Compound, Space group, Case, Functional, Result, measured
RbNbSe3, Amm2, -, SevenNet-l3i5 (machine-learned potential), lowest optical phonon at the zone centre (negative if imaginary) 40.11 cm⁻¹, -
Pt4GeSi, C2/m, -, MACE-MPA-0 (machine-learned potential), lowest optical phonon at the zone centre (negative if imaginary) -28.42 cm⁻¹, -
ordered In0.5Sc0.5N, No. 156, at 12 gigapascals, DFT-PBEsol, lowest optical phonon at the zone centre (negative if imaginary) 167.2 cm⁻¹, -
ordered Cs0.5Li0.5AuCl3, No. 119, -, SevenNet-0 (machine-learned potential), lowest optical phonon at the zone centre (negative if imaginary) -188.0 cm⁻¹, -
CuAlO2, No. 122, -, rigid-ion Morse (force field), lowest optical phonon at the zone centre (negative if imaginary) 171.6 cm⁻¹, -
CaH2O2, P-3m1, +0.75% biaxial strain in the (0001) plane, PBE+D3(BJ), lowest optical phonon at the zone centre (negative if imaginary) 246.7 cm⁻¹; mean electronic relative permittivity 2.726; long-wavelength refractive index (mean over directions) 1.651; birefringence (extraordinary less ordinary index) -0.071, "unstrained CaH2O2 (P-3m1): refractive index = 1.574 (at 589 nm); unstrained CaH2O2 (portlandite, P-3m1): size of the birefringence = 0.029 (optically negative)"
La2Pd2ZnSn, No. 7, -, PET-OMAD-S (machine-learned potential), lowest optical phonon at the zone centre (negative if imaginary) 47.41 cm⁻¹, -
hexagonal-diamond Ge, No. 194, [11-20] axis strained uniaxially by +1.6%, PET-OMat-S (machine-learned potential), lowest optical phonon at the zone centre (negative if imaginary) 48.49 cm⁻¹, -
CuAu-I-type GaSb0.5As0.5, -, +1.6% biaxial strain parallel to (100), DFT-PBEsol, lowest optical phonon at the zone centre (negative if imaginary) 61.08 cm⁻¹, -
LiRhSc2, No. 225, -, WC, lowest optical phonon at the zone centre (negative if imaginary) 150.9 cm⁻¹, -
AlGa2N3, No. 44, -, DFT-PBEsol, lowest optical phonon at the zone centre (negative if imaginary) 173.5 cm⁻¹, -
Al4TaC4, P-3m1, -, SevenNet-0 (machine-learned potential), lowest optical phonon at the zone centre (negative if imaginary) 54.24 cm⁻¹, -
InBN2, No. 160, -, DFT-PBEsol, lowest optical phonon at the zone centre (negative if imaginary) 159.4 cm⁻¹, -
InAl5N5Sb, P3m1, -, MACE-MPA-0 (machine-learned potential), lowest optical phonon at the zone centre (negative if imaginary) 44.44 cm⁻¹, -
MgRhGe3, I4mm, -, PET-OMat-S (machine-learned potential), lowest optical phonon at the zone centre (negative if imaginary) 64.41 cm⁻¹, -
GaVO4, Cmmm, -, MACE-MPA-0+D3(BJ) (machine-learned potential), lowest optical phonon at the zone centre (negative if imaginary) -229.1 cm⁻¹, -